r2SCAN+rVV10 predicts that the Sb(0001)/ZrO2(111) (baddeleyite type) interface (remark: this method failed a lab check: a work of adhesion's change between two substrates) has a work of interfacial separation per unit area of 0.320 J/m² and a W_adh (upper limit 2 × metal surface energy) of 0.325 J/m².
r2SCAN+rVV10 with HSE06 band edges predicts that cubic CdTe(110) grown on hexagonal InGaO3(10-12) has a valence band offset of CdTe with respect to InGaO3 of 3.00 eV and a conduction band offset of CdTe with respect to InGaO3 of 0.990 eV.